1. 9-cation-layer free-standing (010) slab of C2/m θ-Al₂O₃, indexed on a 11.8 × 2.9 × 5.6 Å cell, bare: r2SCAN+rVV10 (remark: the same calculation in HSE06 missed its lab check; the k-mesh can miss a band edge) ionization energy (IE) from the bulk VBM to the mean vacuum level of the two faces 8.51 eV
2. a free-standing (110) film of 10 cation layers cut from zinc blende (F-43m) ZnO, indexed on a 4.5 × 4.5 × 4.5 Å cell, 2×2 cell, with 6 H2O taken up on each face per 58 Å² cell: r2SCAN+rVV10 (remark: not checked against measurements; sensitive to the arrangement of H; the k-mesh can miss a band edge) ionisation energy I (mean of top and bottom faces) 5.22 eV, electron affinity referenced to the mean vacuum level of the two surfaces 3.75 eV, calculated band-gap energy (counting any surface states) 1.5 eV
3. a free-standing (101) film of 6 cation layers cut from tetragonal (P42/nmc) ZrO2, indexed on a 3.6 × 3.6 × 5.2 Å cell, bare, doped with 1 Ce for Zr per 45 Å² cell, dopants in the second cation layer: one-shot HSE06 on r2SCAN+rVV10 orbitals and geometries (remark: not checked against measurements; the k-mesh can miss a band edge) dopant-side surface ionization potential 7.89 eV, VBM depth below the far-side vacuum level 7.88 eV, depth of the conduction band minimum below the vacuum level of the face near the dopants 3.24 eV, EA (far face) 3.23 eV, calculated band-gap energy (counting any surface states) 4.7 eV
4. a free-standing (100) film of 6 cation layers cut from polar orthorhombic (Pca21) HfO2, polar axis c, 1×2 cell, bare, doped with 2 Sm for Hf and 1 O vacancy per 51 Å² cell, dopants in the second cation layer: one-shot HSE06 on r2SCAN+rVV10 orbitals and geometries (remark: not checked against measurements; the k-mesh can miss a band edge; 4f levels left out) dopant-side surface ionization potential 7.78 eV, VBM depth below the far-side vacuum level 8.45 eV, depth of the conduction band minimum below the vacuum level of the face near the dopants 3.03 eV, EA (far face) 3.69 eV, calculated band-gap energy (counting any surface states) 4.8 eV
5. Pca2_1 Hf₀.₅Zr₀.₅O₂ (011) slab in vacuum (8 cation layers), polar axis c, Hf and Zr in alternate planes, at -1.5% biaxial strain, bare: HSE06 on r2SCAN+rVV10 geometries (remark: this method missed its lab check; it may have no barrier to the lower form; only metastable; the k-mesh can miss a band edge) ionization energy from the bulk VBM at the positive polar surface 5.91 eV, IE from the bulk valence band edge (P⁻ face) 8.09 eV
6. Pca2_1 ZrO₂ (001) slab in vacuum (6 cation layers), polar axis c, 1×2 cell, with 2 × (OH⁻ added on the positive face and H⁺ added on the negative face), doped with 2 Y for Zr and 1 O vacancy per 53 Å² cell, dopants in the outermost cation layer at the polarization's negative face: r2SCAN+rVV10 (remark: not checked against measurements; includes a lasting rearrangement of the host; sensitive to the arrangement of H; the k-mesh can miss a band edge) ionisation energy of the positively polarised face 6.63 eV, ionization energy (IE) at the face with negative polarization charge 6.52 eV, E_vac − E_CBM at the positive polar face 2.66 eV, P− surface electron affinity 2.54 eV, calculated band-gap energy (counting any surface states) 4.0 eV
7. free-standing (110)-cut membrane of rutile-structured TiO₂ (P42/mnm) comprising 6 cationic layers, 2×1 cell, bare, doped with 1 La for Ti and 1 F for O per 38 Å² cell, dopants in the outermost cation layer: r2SCAN+rVV10 (remark: not checked against measurements; the k-mesh can miss a band edge) dopant-side surface ionization potential 5.02 eV, VBM depth below the far-side vacuum level 7.65 eV, depth of the conduction band minimum below the vacuum level of the face near the dopants 2.70 eV, EA (far face) 5.33 eV, calculated band-gap energy (counting any surface states) 2.3 eV
8. M-phase (P21/c) HfO₂ (111) film with 6 layers of metal ions and vacuum on both sides, bare, doped with 2 Gd for Hf and 1 O vacancy per 49 Å² cell, dopants in the outermost cation layer: one-shot HSE06 on r2SCAN+rVV10 orbitals and geometries (remark: not checked against measurements; the k-mesh can miss a band edge; 4f levels left out) dopant-side surface ionization potential 7.37 eV, VBM depth below the far-side vacuum level 7.69 eV, depth of the conduction band minimum below the vacuum level of the face near the dopants 1.87 eV, EA (far face) 2.19 eV, calculated band-gap energy (counting any surface states) 5.5 eV
9. substrate-free cubic CeO₂ film (Fm-3m fluorite phase, (111) orientation, 5 cation layers), with 2 × (O added as a peroxide) on each face per 51 Å² cell: one-shot HSE06 on r2SCAN+rVV10 orbitals and geometries (remark: not checked against measurements; the k-mesh can miss a band edge) ionisation energy I (mean of top and bottom faces) 7.45 eV
10. a free-standing (001) film of 6 cation layers cut from monoclinic (P21/c) Hf0.5Zr0.5O2, Hf and Zr in alternate planes, 2×1 cell, bare, doped with 1 Mg for Hf and 1 O vacancy per 53 Å² cell, dopants in the second cation layer at the face with the lower vacuum level before doping: one-shot HSE06 on r2SCAN+rVV10 orbitals and geometries (remark: not checked against measurements; the k-mesh can miss a band edge) ionization energy of the face with the higher pre-doping vacuum level 8.88 eV, IP (face with the lower vacuum level prior to doping) 8.89 eV, electron affinity at the face with the higher pre-doping vacuum level 3.22 eV, EA at the face with the lower vacuum level prior to doping 3.23 eV, calculated band-gap energy (counting any surface states) 5.7 eV
11. freestanding HfO₂ membrane with (100) faces and 3 cation layers, derived from the tetragonal P42/nmc polymorph, indexed on a 3.6 × 3.6 × 5.2 Å cell, bare: one-shot HSE06 on r2SCAN+rVV10 orbitals and geometries (remark: not checked against measurements; the film left that phase as it relaxed, and what it became depends on the search; the k-mesh can miss a band edge) ionisation energy on the higher-vacuum-level side 8.66 eV, E_vac − E_VBM at the surface with the lower E_vac 8.15 eV, electron affinity of the surface with the higher vacuum level 2.74 eV, electron affinity relative to the lower of the film's two vacuum levels 2.23 eV, calculated band-gap energy (counting any surface states) 5.9 eV
12. nonpolar o-phase (Pbcn) ZrO₂ (101) film with 5 layers of metal ions and vacuum on both sides, indexed on a 5.0 × 5.6 × 5.2 Å cell, bare: HSE06 on r2SCAN+rVV10 geometries (remark: this method missed its lab check; the Pbcn crystal isn't quite a minimum; it may have no barrier to the lower form; only metastable; the k-mesh can miss a band edge) bulk-referenced IP of the surface with the higher vacuum energy 7.26 eV, ionisation potential from the bulk valence band maximum at the lower-vacuum-level face 6.85 eV